Computed values

Compound & Space group & Case & Functional & Result & measured \\
\hline
CuAl2-type BFe$_2$ & - & at 4 gigapascals & DFT-PBEsol & computed band gap 0.00 eV & BFe2 (I4/mcm) at ambient pressure: band gap 0 eV (a metal, no gap) \\
BaF$_4$Sn & P4/mmm, No. 123 & - & N12-SX & computed smallest direct gap 5.522 eV & - \\
AuCu$_2$In$_2$ & P3m1, No. 156 & - & DFT (r2SCAN) & density of states within about 0.2 eV of the Fermi level 0.248 states/eV per atom; Drude plasma energy (mean over directions) 6.875 eV; Drude plasma energy (in the basal plane) 7.378 eV; Drude plasma energy (along c) 5.739 eV; resistivity times mean free path, ρλ (mean over directions) 12.22 10⁻¹⁶ Ω m²; resistivity times mean free path, ρλ (in the basal plane) 10.97 10⁻¹⁶ Ω m² & - \\
MnSi$_2$ & P6$_4$22, No. 181 & - & DFT (LDA) & density of states within about 0.2 eV of the Fermi level 0.622 states/eV per atom; spin polarisation near the Fermi level 10.74 %; largest spin moment on one atom 0.954 μB & - \\